Calculated properties

Crystal; Symmetry; Case; Functional; Density of states N(E) averaged over approximately EF ± 0.4 eV [states/eV per atom]
monoclinic TaTe2; C2/m, monoclinic; Sn_Te center (site 1 of 3), Sn doping level: 2.78%; r²SCAN+SOC; 0.397
Ba2Ga3Sn; Pmm2, orthorhombic; -; DFT (PBEsol); 0.504